Calculated properties

an isolated pair of neutral I and Bi atoms, lowest electronic state found / scalar-relativistic r2SCAN / HOMO energy at 1.5 Å: -3.80 eV / HOMO energy at 1.6 Å: -3.91 eV / HOMO energy at 1.8 Å: -4.12 eV / HOMO energy at 2 Å: -4.35 eV / HOMO energy at 2.2 Å: -4.62 eV / HOMO energy at 2.4 Å: -4.90 eV
pair of neutral Ar and I atoms in vacuum, lowest-lying electronic state obtained / scalar-relativistic r2SCAN / HOMO energy at 3.25 Å: -6.88 eV / HOMO energy at 3.5 Å: -6.93 eV
an isolated pair of neutral F and Mo atoms, lowest electronic state found / scalar-relativistic r2SCAN / HOMO energy at 0.5 Å: -2.89 eV / HOMO energy at 0.6 Å: -3.02 eV / HOMO energy at 0.7 Å: -3.23 eV / HOMO energy at 0.8 Å: -3.29 eV / HOMO energy at 0.9 Å: -3.31 eV / HOMO energy at 1 Å: -2.95 eV
pair of neutral Ga and Pb atoms in vacuum, lowest-lying electronic state obtained / scalar-relativistic r2SCAN / HOMO energy at 0.35 Å: -3.26 eV / HOMO energy at 0.4 Å: -4.25 eV / HOMO energy at 0.45 Å: -2.89 eV / HOMO energy at 0.5 Å: -1.61 eV / HOMO energy at 0.6 Å: -2.20 eV / HOMO energy at 0.7 Å: -2.01 eV
pair of neutral Ni and Re atoms in vacuum, lowest-lying electronic state obtained / scalar-relativistic r2SCAN / HOMO energy at 0.35 Å: -5.50 eV / HOMO energy at 0.4 Å: -4.98 eV / HOMO energy at 0.45 Å: -4.51 eV / HOMO energy at 0.5 Å: -4.86 eV / HOMO energy at 0.6 Å: -4.51 eV / HOMO energy at 0.7 Å: -5.10 eV
pair of neutral Fe and Tl atoms in vacuum, lowest-lying electronic state obtained / scalar-relativistic r2SCAN / HOMO energy at 0.8 Å: -4.60 eV / HOMO energy at 0.9 Å: -4.59 eV / HOMO energy at 1 Å: -5.20 eV / HOMO energy at 1.1 Å: -5.30 eV / HOMO energy at 1.2 Å: -5.09 eV / HOMO energy at 1.3 Å: -4.32 eV
pair of neutral Sc and Y atoms in vacuum, lowest-lying electronic state obtained / scalar-relativistic r2SCAN / HOMO energy at 2 Å: -2.65 eV / HOMO energy at 2.2 Å: -2.81 eV / HOMO energy at 2.4 Å: -2.68 eV
an isolated pair of neutral Pt atoms, lowest electronic state found / scalar-relativistic r2SCAN / HOMO energy at 1 Å: -5.58 eV / HOMO energy at 1.1 Å: -5.75 eV / HOMO energy at 1.2 Å: -5.45 eV / HOMO energy at 1.3 Å: -3.89 eV / HOMO energy at 1.4 Å: -4.40 eV / HOMO energy at 1.5 Å: -4.66 eV
pair of neutral Xe and Ir atoms in vacuum, lowest-lying electronic state obtained / scalar-relativistic r2SCAN / HOMO energy at 0.4 Å: -3.81 eV / HOMO energy at 0.45 Å: -2.80 eV / HOMO energy at 0.5 Å: -2.57 eV / HOMO energy at 0.6 Å: -3.15 eV / HOMO energy at 0.7 Å: -2.84 eV / HOMO energy at 0.8 Å: -1.43 eV
pair of neutral F and Sc atoms in vacuum, lowest-lying electronic state obtained / scalar-relativistic r2SCAN / HOMO energy at 1.5 Å: -4.06 eV
pair of neutral Be and B atoms in vacuum, lowest-lying electronic state obtained / scalar-relativistic r2SCAN / HOMO energy at 0.05 Å: -10.74 eV / HOMO energy at 0.07 Å: -10.52 eV / HOMO energy at 0.1 Å: -10.03 eV / HOMO energy at 0.125 Å: -9.65 eV / HOMO energy at 0.15 Å: -9.36 eV / HOMO energy at 0.2 Å: -9.09 eV
pair of neutral K and Te atoms in vacuum, lowest-lying electronic state obtained / scalar-relativistic r2SCAN / HOMO energy at 0.25 Å: -2.62 eV / HOMO energy at 0.3 Å: -3.75 eV / HOMO energy at 0.35 Å: -3.79 eV / HOMO energy at 0.4 Å: -3.17 eV / HOMO energy at 0.45 Å: -3.14 eV / HOMO energy at 0.5 Å: -3.31 eV
pair of neutral As and Mo atoms in vacuum, lowest-lying electronic state obtained / scalar-relativistic r2SCAN / HOMO energy at 0.3 Å: -3.87 eV / HOMO energy at 0.35 Å: -4.18 eV / HOMO energy at 0.4 Å: -4.44 eV / HOMO energy at 0.45 Å: -5.33 eV / HOMO energy at 0.5 Å: -3.55 eV / HOMO energy at 0.6 Å: -3.62 eV
an isolated pair of neutral Mg and Ar atoms, lowest electronic state found / scalar-relativistic r2SCAN / HOMO energy at 0.9 Å: -3.52 eV / HOMO energy at 1 Å: -3.60 eV / HOMO energy at 1.1 Å: -3.70 eV / HOMO energy at 1.2 Å: -3.73 eV / HOMO energy at 1.3 Å: -3.71 eV / HOMO energy at 1.4 Å: -3.69 eV
pair of neutral Ne and Ru atoms in vacuum, lowest-lying electronic state obtained / scalar-relativistic r2SCAN / HOMO energy at 0.2 Å: -4.70 eV / HOMO energy at 0.25 Å: -3.83 eV / HOMO energy at 0.3 Å: -3.97 eV / HOMO energy at 0.35 Å: -4.31 eV / HOMO energy at 0.4 Å: -4.54 eV / HOMO energy at 0.45 Å: -4.18 eV
pair of neutral Rh and Ta atoms in vacuum, lowest-lying electronic state obtained / scalar-relativistic r2SCAN / HOMO energy at 1.4 Å: -3.65 eV / HOMO energy at 1.5 Å: -3.67 eV / HOMO energy at 1.6 Å: -3.68 eV / HOMO energy at 1.8 Å: -3.74 eV / HOMO energy at 2 Å: -3.79 eV
pair of neutral Si and Ni atoms in vacuum, lowest-lying electronic state obtained / scalar-relativistic r2SCAN / HOMO energy at 1.8 Å: -4.80 eV
an isolated pair of neutral Cd and Sb atoms, lowest electronic state found / scalar-relativistic r2SCAN / HOMO energy at 0.35 Å: -4.77 eV / HOMO energy at 0.4 Å: -5.04 eV / HOMO energy at 0.45 Å: -5.31 eV / HOMO energy at 0.5 Å: -5.46 eV / HOMO energy at 0.6 Å: -3.29 eV / HOMO energy at 0.7 Å: -2.19 eV
pair of neutral Se and Y atoms in vacuum, lowest-lying electronic state obtained / scalar-relativistic r2SCAN / HOMO energy at 2.2 Å: -4.14 eV
pair of neutral Si and Kr atoms in vacuum, lowest-lying electronic state obtained / scalar-relativistic r2SCAN / HOMO energy at 0.5 Å: -2.97 eV / HOMO energy at 0.6 Å: -2.88 eV / HOMO energy at 0.7 Å: -2.92 eV / HOMO energy at 0.8 Å: -3.07 eV / HOMO energy at 0.9 Å: -3.26 eV / HOMO energy at 1 Å: -3.18 eV
pair of neutral As and Se atoms in vacuum, lowest-lying electronic state obtained / scalar-relativistic r2SCAN / HOMO energy at 0.6 Å: -3.37 eV / HOMO energy at 0.7 Å: -2.28 eV / HOMO energy at 0.8 Å: -2.23 eV / HOMO energy at 0.9 Å: -2.25 eV / HOMO energy at 1 Å: -2.33 eV / HOMO energy at 1.1 Å: -2.44 eV
an isolated pair of neutral Mn and Te atoms, lowest electronic state found / scalar-relativistic r2SCAN / HOMO energy at 0.3 Å: -6.00 eV / HOMO energy at 0.35 Å: -4.11 eV / HOMO energy at 0.4 Å: -5.32 eV / HOMO energy at 0.45 Å: -5.97 eV / HOMO energy at 0.5 Å: -5.50 eV / HOMO energy at 0.6 Å: -4.75 eV
pair of neutral Mn and Tl atoms in vacuum, lowest-lying electronic state obtained / scalar-relativistic r2SCAN / HOMO energy at 1.3 Å: -4.69 eV / HOMO energy at 1.4 Å: -4.12 eV / HOMO energy at 1.5 Å: -4.26 eV / HOMO energy at 1.6 Å: -4.38 eV / HOMO energy at 1.8 Å: -4.17 eV / HOMO energy at 2 Å: -3.93 eV
an isolated pair of neutral O and Au atoms, lowest electronic state found / scalar-relativistic r2SCAN / HOMO energy at 1.1 Å: -4.51 eV / HOMO energy at 1.2 Å: -4.84 eV / HOMO energy at 1.3 Å: -5.22 eV / HOMO energy at 1.4 Å: -5.57 eV / HOMO energy at 1.5 Å: -5.84 eV / HOMO energy at 1.6 Å: -6.05 eV